DFT results

Rb2NaVBr6 in Fm-3m by r2SCAN+U+rVV10 → electron DOS mass m_de 2.6 m₀, effective density of states in the conduction band at 300 K 1e+20 cm⁻³, energy distance to the next-lowest conduction band with the same spin orientation 1.30 eV, energy of the opposite-spin conduction band minimum above the CBM 1.22 eV, effective mass of holes 4.1 m₀, m_h* (DOS) 4.7 m₀
SbP₂O₇ in #33 by r2SCAN → electron DOS mass m_de 1.5 m₀, effective density of states in the conduction band at 300 K 4.7e+19 cm⁻³, energy distance from the lowest conduction band to the next 0.01 eV, effective mass of holes 11 m₀, m_h* (DOS) 9.7 m₀, valence-band effective DOS at 300 K 7.6e+20 cm⁻³
sodium barium thorium telluride Na₂BaThTe₄ in #10 by r2SCAN+rVV10 → electron DOS mass m_de 0.85 m₀, effective density of states in the conduction band at 300 K 2e+19 cm⁻³, energy distance from the lowest conduction band to the next 0.77 eV, effective mass of holes 1.2 m₀, m_h* (DOS) 3.8 m₀, valence-band effective DOS at 300 K 1.9e+20 cm⁻³
calcium silver plutonium oxide Ca₂AgPuO₆ in #12 by r2SCAN → electron DOS mass m_de 6.1 m₀, effective density of states in the conduction band at 300 K 3.7e+20 cm⁻³, energy distance to the next-lowest conduction band with the same spin orientation 0.07 eV, effective mass of holes 4.2 m₀, m_h* (DOS) 7.7 m₀, valence-band effective DOS at 300 K 5.4e+20 cm⁻³
lithium samarium terbium telluride Li₄Sm₃TbTe₈ in #166 by r2SCAN+rVV10 → electron DOS mass m_de 0.83 m₀, effective density of states in the conduction band at 300 K 1.9e+19 cm⁻³, energy distance from the lowest conduction band to the next 0.01 eV, effective mass of holes 0.54 m₀, m_h* (DOS) 1.2 m₀, valence-band effective DOS at 300 K 3.1e+19 cm⁻³
ZnV2S4 in Ima2 by r2SCAN → electron DOS mass m_de 7.5 m₀, effective density of states in the conduction band at 300 K 5.2e+20 cm⁻³, energy distance to the next-lowest conduction band with the same spin orientation 0.00 eV, energy of the opposite-spin conduction band minimum above the CBM 0.01 eV, effective mass of holes 5.8 m₀, m_h* (DOS) 7.5 m₀
C₁₄H₁₀CdN₁₂S₂ in #15 by r2SCAN+rVV10 → electron DOS mass m_de 5.7 m₀, effective density of states in the conduction band at 300 K 3.5e+20 cm⁻³, energy distance from the lowest conduction band to the next 0.00 eV, effective mass of holes 10 m₀, m_h* (DOS) 12 m₀, valence-band effective DOS at 300 K 1e+21 cm⁻³
Na₂SnTeO₆ in #14 by r2SCAN → electron DOS mass m_de 0.49 m₀, effective density of states in the conduction band at 300 K 8.6e+18 cm⁻³, energy distance from the lowest conduction band to the next 2.43 eV, effective mass of holes 4.5 m₀, m_h* (DOS) 7.2 m₀, valence-band effective DOS at 300 K 4.8e+20 cm⁻³
FrLi(NH₂)₂ in #180 by r2SCAN → electron DOS mass m_de 0.39 m₀, effective density of states in the conduction band at 300 K 6.1e+18 cm⁻³, energy distance from the lowest conduction band to the next 1.55 eV, effective mass of holes 5.0 m₀, m_h* (DOS) 13 m₀, valence-band effective DOS at 300 K 1.2e+21 cm⁻³
rubidium thulium bismuth telluride Rb₃Tm₂BiTe₆ in #12 by r2SCAN+rVV10 → electron DOS mass m_de 1.5 m₀, effective density of states in the conduction band at 300 K 4.6e+19 cm⁻³, energy distance from the lowest conduction band to the next 0.12 eV, effective mass of holes 1.6 m₀, m_h* (DOS) 4.0 m₀, valence-band effective DOS at 300 K 2e+20 cm⁻³
Sr2NiWO6 in I4/m by r2SCAN+U → electron DOS mass m_de 4.7 m₀, effective density of states in the conduction band at 300 K 2.6e+20 cm⁻³, energy distance to the next-lowest conduction band with the same spin orientation 0.08 eV, effective mass of holes 2.7 m₀, m_h* (DOS) 6.1 m₀, valence-band effective DOS at 300 K 3.8e+20 cm⁻³
bismuth nickel palladium oxide Bi₂NiPdO₆ in #14 by r2SCAN+U → electron DOS mass m_de 2.7 m₀, effective density of states in the conduction band at 300 K 1.1e+20 cm⁻³, energy distance to the next-lowest conduction band with the same spin orientation 0.00 eV, effective mass of holes 2.8 m₀, m_h* (DOS) 5.1 m₀, valence-band effective DOS at 300 K 2.9e+20 cm⁻³
lithium calcium plutonium chloride LiCaPuCl₆ in #163 by r2SCAN+rVV10 → electron DOS mass m_de 18 m₀, effective density of states in the conduction band at 300 K 2e+21 cm⁻³, energy distance to the next-lowest conduction band with the same spin orientation 0.00 eV, energy of the opposite-spin conduction band minimum above the CBM 1.62 eV, m_h* (DOS) 27 m₀, valence-band effective DOS at 300 K 3.4e+21 cm⁻³
strontium manganese chloride Sr₂MnCl₆ in #14 by r2SCAN+U+rVV10 → electron DOS mass m_de 3.8 m₀, effective density of states in the conduction band at 300 K 1.9e+20 cm⁻³, energy distance to the next-lowest conduction band with the same spin orientation 0.16 eV, effective mass of holes 29 m₀, m_h* (DOS) 15 m₀, valence-band effective DOS at 300 K 1.4e+21 cm⁻³
calcium molybdenum oxide CaMo₂O₄ in #62 by r2SCAN+U → electron DOS mass m_de 5.6 m₀, effective density of states in the conduction band at 300 K 3.3e+20 cm⁻³, energy distance to the next-lowest conduction band with the same spin orientation 0.00 eV, effective mass of holes 16 m₀, m_h* (DOS) 14 m₀, valence-band effective DOS at 300 K 1.3e+21 cm⁻³
BiCO₃ in #166 by r2SCAN+rVV10 → electron DOS mass m_de 0.96 m₀, effective density of states in the conduction band at 300 K 2.4e+19 cm⁻³, energy distance from the lowest conduction band to the next 1.27 eV, effective mass of holes 0.66 m₀, m_h* (DOS) 0.85 m₀, valence-band effective DOS at 300 K 2e+19 cm⁻³
Rb₂N₂Te in #15 by r2SCAN+rVV10 → electron DOS mass m_de 2.9 m₀, effective density of states in the conduction band at 300 K 1.2e+20 cm⁻³, energy distance from the lowest conduction band to the next 0.00 eV, effective mass of holes 2.5 m₀, m_h* (DOS) 7.3 m₀, valence-band effective DOS at 300 K 5e+20 cm⁻³
Ce₃CuGeS₇ in #173 by r2SCAN → electron DOS mass m_de 9.3 m₀, effective density of states in the conduction band at 300 K 7.1e+20 cm⁻³, energy distance to the next-lowest conduction band with the same spin orientation 0.00 eV, energy of the opposite-spin conduction band minimum above the CBM 0.30 eV, m_h* (DOS) 20 m₀, valence-band effective DOS at 300 K 2.2e+21 cm⁻³
Ca3S2Cl2 in C2/m by r2SCAN+rVV10 → electron DOS mass m_de 0.90 m₀, effective density of states in the conduction band at 300 K 2.1e+19 cm⁻³, energy distance from the lowest conduction band to the next 1.53 eV, effective mass of holes 2.0 m₀, m_h* (DOS) 5.2 m₀, valence-band effective DOS at 300 K 3e+20 cm⁻³
KLi₃Fe(C₂O₄)₃ in #15 by r2SCAN+U → electron DOS mass m_de 6.7 m₀, effective density of states in the conduction band at 300 K 4.4e+20 cm⁻³, energy distance to the next-lowest conduction band with the same spin orientation 0.00 eV, energy of the opposite-spin conduction band minimum above the CBM 0.02 eV, m_h* (DOS) 22 m₀, valence-band effective DOS at 300 K 2.5e+21 cm⁻³
C₁₁H₉CdN₇O₄ in #2 by r2SCAN+rVV10 → electron DOS mass m_de 6.8 m₀, effective density of states in the conduction band at 300 K 4.5e+20 cm⁻³, energy distance from the lowest conduction band to the next 0.01 eV, effective mass of holes 13 m₀, m_h* (DOS) 11 m₀, valence-band effective DOS at 300 K 9.1e+20 cm⁻³
lanthanum iron oxide LaFeO₃ in #99 by r2SCAN+U → electron DOS mass m_de 13 m₀, effective density of states in the conduction band at 300 K 1.2e+21 cm⁻³, energy distance to the next-lowest conduction band with the same spin orientation 0.00 eV, effective mass of holes 0.93 m₀, m_h* (DOS) 7.9 m₀, valence-band effective DOS at 300 K 5.6e+20 cm⁻³
lithium iron titanium oxide Li₂FeTiO₄ in #9 by r2SCAN+U → electron DOS mass m_de 3.8 m₀, effective density of states in the conduction band at 300 K 1.8e+20 cm⁻³, energy distance to the next-lowest conduction band with the same spin orientation 0.00 eV, effective mass of holes 28 m₀, m_h* (DOS) 15 m₀, valence-band effective DOS at 300 K 1.4e+21 cm⁻³
Cs₄BiSbCl₁₂ in #141 by r2SCAN+rVV10 → electron DOS mass m_de 9.6 m₀, effective density of states in the conduction band at 300 K 7.4e+20 cm⁻³, energy distance from the lowest conduction band to the next 0.00 eV, effective mass of holes 2.3 m₀, m_h* (DOS) 2.3 m₀, valence-band effective DOS at 300 K 8.6e+19 cm⁻³